Simulation summary

Calculations on monoclinic ordered Hf$_{0.5}$Zr$_{0.5}$S$_{1.5}$Te$_{0.5}$ (Cm) (+1.5% equibiaxial strain in (100)) with r2SCAN+D3(BJ) yield a maximum first-shell S–neighbour separation r$_{max}$ of 2.595 Å and an out-of-plane strain ε$_{⊥}$ for the (100) orientation of -0.698 %.

With hybrid DFT (HSE06), we obtain for Cd3ZnS3Te (Pm) (+1% biaxial strain in the (010) plane) a maximum first-shell S–neighbour separation r$_{max}$ of 2.585 Å and an out-of-plane strain ε$_{⊥}$ for the (010) orientation of -0.939 %.

Calculations on monoclinic CsKAg$_{2}$ZrS$_{4}$ (P2) (+1.2% equibiaxial strain in (010)) with DFT (r2SCAN) yield a maximum first-shell S–neighbour separation r$_{max}$ of 2.617 Å and an out-of-plane strain ε$_{⊥}$ for the (010) orientation of -0.496 %.

Calculations on monoclinic ordered Na$_{0.5}$Li$_{1.5}$BeS$_{2}$ (Cm) (at a pressure of 2 GPa) with hybrid DFT (HSE06) yield a maximum first-shell S–neighbour separation r$_{max}$ of 2.134 Å and a (V − V$_{0}$)/V$_{0}$ of -4.013 %.

With hybrid DFT (HSE06), we obtain for orthorhombic ordered Mg$_{0.5}$Zn$_{0.5}$S$_{0.75}$Te$_{0.25}$ (Amm2) (at a pressure of 2 GPa) a maximum first-shell S–neighbour separation r$_{max}$ of 2.490 Å and a (V − V$_{0}$)/V$_{0}$ of -3.220 %.

Calculations on orthorhombic ordered ZnS$_{0.4}$Se$_{0.6}$ (Imm2) ([010] axis strained uniaxially by +1.2%) with DFT (r2SCAN) yield a maximum first-shell S–neighbour separation r$_{max}$ of 2.358 Å and a ⟨ε$_{⊥}$⟩ of -0.352 %.

Calculations on orthorhombic Ba$_{2}$Cu$_{3}$S$_{5}$ (Cmmm) (+3% equibiaxial strain in (001)) with DFT (PBEsol) yield a maximum first-shell S–neighbour separation r$_{max}$ of 2.503 Å and an out-of-plane strain ε$_{⊥}$ for the (001) orientation of -1.830 %.

With hybrid DFT (HSE06), we obtain for orthorhombic ordered PtSe$_{0.5}$S$_{0.5}$ (Fmmm) ([100] axis strained uniaxially by -0.75%) a maximum first-shell S–neighbour separation r$_{max}$ of 2.358 Å and a ⟨ε$_{⊥}$⟩ of 0.156 %.

Calculations on monoclinic ordered CdS$_{0.75}$Te$_{0.25}$ (Cm) ([100] axis strained uniaxially by -1%) with hybrid DFT (HSE06) yield a maximum first-shell S–neighbour separation r$_{max}$ of 2.607 Å and a ⟨ε$_{⊥}$⟩ of 0.345 %.

Calculations on monoclinic AuPS$_{2}$ (Cm) ([001] axis strained uniaxially by +0.8%) with HSE06+D3 yield a maximum first-shell S–neighbour separation r$_{max}$ of 2.103 Å and a ⟨ε$_{⊥}$⟩ of -0.239 %.

With hybrid DFT (HSE06), we obtain for ottemannite (ditin trisulfide) ([010] axis strained uniaxially by +1.5%) a maximum first-shell S–neighbour separation r$_{max}$ of 2.684 Å and a ⟨ε$_{⊥}$⟩ of -0.793 %.

With HSE06+D3, we obtain for orthorhombic sulfurous anhydride (Aea2) (at a pressure of 3 GPa) a maximum first-shell S–neighbour separation r$_{max}$ of 1.423 Å and a (V − V$_{0}$)/V$_{0}$ of -19.60 %.